Simulation summary

1. theta-Al2O3 in C2/m, (001) surface, 10.9 Å film: DFT (LDA) (remark: doubtful: it includes the strain energy of another functional's geometry) surface energy per unit area 1.87 J m⁻² [experiment: Al2O3 (phase not stated): mean surface energy 0.905 J/m² (polycrystal)]
2. PdRuGe2 in P21, (100) slab, 14.5 Å thin film: DFT-PBE (remark: doubtful: it includes the strain energy of another functional's geometry) surface energy per unit area 0.78 J m⁻²
3. Si2CGe in I-42d, (110) slab, 8.8 Å thin film: LAK (remark: doubtful: it includes the strain energy of another functional's geometry) surface energy per unit area 1.57 J m⁻²
4. wolframite-type ScNbO4 in P2/c, (001) surface, 7.6 Å film: DFT-r2SCAN surface energy per unit area 1.49 J m⁻²
5. TiO2 in Pnma, (010) surface, 9.2 Å film: DFT-r2SCAN (remark: doubtful: it includes the strain energy of another functional's geometry) surface energy per unit area 0.60 J m⁻² [experiment: TiO2 (rutile, P42/mnm): mean surface energy 2.2 J/m² (anhydrous surface)]
6. LuF3 (lutetium trifluoride) in P-3m1, (10-10) slab, 6.7 Å thin film: PET-OMAD-S (machine-learned potential) surface energy per unit area 0.28 J m⁻²
7. NiPtGe2 in P21/c, (010) slab, 8.9 Å thin film: PET-OMat-S (machine-learned potential) surface energy per unit area 0.91 J m⁻²
8. NiO (nickel(II) oxide) in P42/mmc, (101) slab, 4.9 Å thin film: DFT-PBEsol surface energy per unit area 1.11 J m⁻²